t-hafnium oxide, under biaxial strain of -1.5% in the (001) plane, other dimensions fixed by PBEsol → calculated minimum vertical band gap 4.669 eV [measured: unstrained HfO2 (phase not stated): smallest direct gap = 5.9 eV]
orthorhombic BaCo2CN in Fmmm, #69 by MACE-MPA-0 (machine-learned potential) → mean atomic volume 17.1 A^3/atom